DFT results

In-Ga-Zn oxide (amorphous, 3:1:1 metal atomic ratio), In atom (bonded to 6 O; 3.69 Å from the defect) at interstitial H (charge -1; as a hydroxyl; nearest metals In at 2.4 Å, In at 2.7 Å, In at 2.7 Å, In at 3.0 Å and Ga at 3.2 Å)
functional: LAK on r2SCAN geometries
remark: such values missed their lab check, which had only other elements; a learned potential made the glass; the structure isn't a minimum in HSE06; it may ionize in a larger cell; metals trap two of the electrons, and in HSE06 such forms are almost never as stable as charge +1
quadrupole coupling C_Q of ¹¹⁵In: 279 MHz